DFT results

PBEsol gives a (0 1 0)-oriented MnFeP2 surface (Pmn21) (film thickness 5.2 Å) a total magnetic moment per atom of 0.84 μB/atom.
PBE gives a (1 1 0)-oriented MnZn surface (Pm-3m) (film thickness 6.2 Å) a total magnetic moment per atom of 1.65 μB/atom.
PBE predicts that a 2D sheet of CrNbSe4 (P2/m) (2-layer) has a total magnetic moment per atom of 0.44 μB/atom.
PBE gives a (1 1 0)-oriented VPtSi surface (F-43m) (film thickness 4.1 Å) a total magnetic moment per atom of 0.35 μB/atom.
optB88-vdW gives a (1 1 0)-oriented CsCl-type iron rhodium surface (film thickness 10.6 Å) a total magnetic moment per atom of 2.11 μB/atom.
LDA predicts that a (1 0 0)-oriented VTiO4 surface (Cmmm) (film thickness 6.5 Å) has a total magnetic moment per atom of 0.17 μB/atom.
PBE gives a (100)-oriented slab of NbMnGe4 (thickness ≈ 8 Å, indexed as {001} in the underlying tetragonal cell) a total magnetic moment per atom of 0.37 μB/atom.
PBEsol predicts that the (010) surface of CrTaN2 (Cm) (4.1 Å film) (remark: not the ground state) has a total magnetic moment per atom of 0.44 μB/atom.
PBEsol gives Fe3Co2Ir2In (Pmmm) a total magnetic moment per atom of 1.62 μB/atom.
WC predicts that a (0 0 1)-oriented α-iron surface (film thickness 7.0 Å) has a total magnetic moment per atom of 2.53 μB/atom.
PBE gives a 2D sheet of CdMnCl4 a total magnetic moment per atom of 0.83 μB/atom.
PBE gives the (110) surface of Ni (Fm-3m) (6.1 Å film) a total magnetic moment per atom of 0.69 μB/atom.